formula	case	functional	remark	net per-cycle Rh growth at 200 °C [atoms/nm²]	net per-cycle Rh growth at 300 °C [atoms/nm²]	net per-cycle Rh growth at 400 °C [atoms/nm²]
thermal ALD of Rh on Rh(111) from Rh(acac)(cod), then O2	doses: 10 Pa for 2 s then 100 Pa for 10 s, with 5 s purges, acac: acetylacetonate, cod: 1,5-cyclooctadiene	a mean-field microkinetic model on rev-vdW-DF2 (worse than guessing on published processes)	this model missed its lab check; the model has no sink for the precursor's carbon, so any that stays limits growth; self-limited growth	1.9	1.8	1.9